First-principles data

otherwise H-passivated Ge(110) surface, reaction In(CH3)3(g) → In(CH3)2* + CH3* (dissociative adsorption) at two bonded surface atoms (bare Ge and bare Ge), 1.36 nm² cell by transition-state theory on HSE06-D3(BJ)//r2SCAN+rVV10 (remark: r2SCAN+rVV10 missed its lab check on barriers) -> log10 of the rate coefficient in s⁻¹ for crossing the barrier out of the adsorbed state at 300 °C 11.0, log10 of the rate coefficient in s⁻¹ for crossing the barrier out of the adsorbed state at 400 °C 11.2, log10 of the rate coefficient in s⁻¹ for crossing the barrier out of the adsorbed state at 500 °C 11.2
cubic O3Y2, Ni_{Y}, charge -1, spin 1, on the Y site with 6 O at a mean 2.28 Å, about S6 symmetry, nucleus: Ni with 6 O at 2.24 Å, part of the defect and with the most spin by hybrid DFT (HSE06) -> integrated spin magnetization in the atom's Voronoi volume 1.774 electrons, spin-up minus spin-down s occupation in the atom's PAW sphere 0.004 electrons, integrated d spin density inside the atomic PAW sphere 1.753 electrons